| Formula | System | Method | Remark | Segregation energy from its most stable site in bulk Mo (negative if bound) (most stable site) [eV] |
|---|---|---|---|---|
| fluorine at a Σ19 [1-10](116) symmetrical tilt grain boundary in body-centered cubic molybdenum | solute coverage 1.63 atoms/nm² | RPBE | the same calculation in r2SCAN missed its lab check | -2.90 |